Calculations on a near-interface V_Si at SiO₂/relaxed Si₀.₅Ge₀.₅(001) (4.9 Å deep in Si₀.₅Ge₀.₅ from interface 2, site coordinated by 2 Ge and 2 Si) with HISS (remark: one site in one model; one charge is only metastable; the defect moves or rebonds away from this site; a nearby site is lower; a lower state of another sort isn't counted; its rebonding leaves an atom further out short of a bond; the same calculation in HSE06 missed its lab check) yield a (-1/-2) charge transition level above the VBM of Si₀.₅Ge₀.₅ of -0.04 eV.